Ga0.75Sc0.25N (wurtzite), In content 12.5% of cation sites, stress-free, one quasi-random Ga30Sc12In6N48 cell | PBEsol (remark: not checked against measurements) | ε11^S (static, ⊥ c): 11.27 | low-frequency dielectric constant for E ∥ c, clamped cell: 13.53
monoclinic HfO2 (P21/c), interstitial Ru, charge -1, spin 1/2, about C1 symmetry, nucleus: O with 3 Hf at 2.06 to 2.14 Å, 2.83 Å from the atom with the most spin | HSE06 (remark: this charge is never the stable one) | a_iso(¹⁷O): -12.9 MHz | ¹⁷O axial hyperfine parameter b with A∥ = a + 2b: -3.32 MHz | ¹⁷O quadrupole coupling constant: 1.09 MHz | asymmetry parameter of the electric-field-gradient (EFG) tensor: 0.53 | spin density integrated over the atom's Voronoi cell: 0.030 electrons | PAW-sphere s spin population of the atom: 0.002 electrons